First-principles data

formula & space group & case & method & remark & result \\
\hline
lithium magnesium lead sulfide (Li$_{2}$MgPbS$_{4}$) & I$\bar{4}$ & - & PET-MAD-S 1.6 (machine-learned potential) & - & wavenumber of the lowest-lying optical phonon at the Brillouin zone centre (negative if imaginary) 102.4 cm⁻¹ \\
Ga2SSeTe & Cm & - & DFT (r2SCAN) & - & hole conductivity effective mass (directional harmonic mean) 0.670 m_0; Hill-averaged shear modulus G$_{H}$ 20.18 GPa; Young's modulus (Voigt–Reuss–Hill average) 49.76 GPa; isotropic Poisson ratio (VRH) 0.233; speed of sound (longitudinal, polycrystalline) 3.505 km s⁻¹ \\
Sr2Si3O8 & C2/m & - & DFT (LDA) & - & computed energy gap 3.7 eV \\
manganese tin selenide (MnSnSe$_{4}$) & P2/m & spins up-up-down-down & DFT (LDA) & doubtful & relative total energy (ferromagnetic start = 0) 9.150 meV per Mn atom \\
cesium sodium iron fluoride (Cs$_{2}$NaFeF$_{6}$) & Fm$\bar{3}$m & - & PBEsol+DMFT & - & largest local d moment surviving at long times in the paramagnet 4.812 μ_B; largest unscreened (instantaneous) d-shell local moment 4.829 μ_B \\
LaCrCl$_{2}$F$_{4}$ & I4/mmm & spins alternating (110) planes & hybrid DFT (HSE06) & doubtful: it includes the strain energy of another functional's geometry & ΔE vs. ferromagnetic start -1.84 meV per Cr atom \\
zirconium lead carbide (Zr$_{3}$PbC) & Cmcm & +0.8% biaxial strain in the (010) plane & DFT (PBEsol) & - & near-Fermi-level density of states (DOS, window half-width ≈ 0.2 eV) 0.502 states/eV per atom; strain energy 1.466 meV atom⁻¹; average in-plane stress (tensile positive) 1.520 GPa \\
titanium diselenide & P6$_{3}$mc & -1% biaxial strain in the (0001) plane & HSE06+D3(BJ) & - & near-Fermi-level density of states (DOS, window half-width ≈ 0.2 eV) 0.161 states/eV per atom \\
intermetallic Ti$_{3}$WAl$_{2}$ & P4/mmm & - & HSE12s & - & near-Fermi-level density of states (DOS, window half-width ≈ 0.2 eV) 0.342 states/eV per atom \\
Mn2SiGe & P21 & -1.6% biaxial strain in the (001) plane & PET-OMat-S (machine-learned potential) & - & strain energy 5.517 meV atom⁻¹; average in-plane stress (tensile positive) -4.692 GPa \\
carbon tetrafluoride & Cmc2$_{1}$ & at 1 GPa & HSE06+D3 & - & largest C–ligand distance in the first coordination shell 1.326 angstrom; ΔV/V$_{0}$ -10.31 % \\
Ti$_{2}$Mo$_{2}$C$_{3}$N & R$\bar{3}$m & on the lattice of Ti2Cr2C3N & DFT (r2SCAN) & - & mean NN distance 2.064 angstrom; ⟨d⟩ from the Mo site to its 6 NNs 2.103 angstrom \\
BaYZn2Ga2 & P-3m1 & - & DFT (r2SCAN) & - & ΔH$_{f}$ -0.6 eV atom⁻¹ \\
molybdenum vanadium telluride (Mo$_{3}$VTe$_{8}$) & Pmm2 & - & rVV10 & - & ΔH$_{f}$ -0.2 eV atom⁻¹ \\
cadmium mercury magnesium telluride (CdHg$_{3}$MgTe$_{5}$) & R3m & at 4.5 GPa & TASK & - & computed minimum vertical band gap 0.639 eV \\
intermetallic ErMg$_{2}$La & Fm$\bar{3}$m & - & SevenNet-0 (machine-learned potential) & - & mean atomic volume 29 A^3/atom \\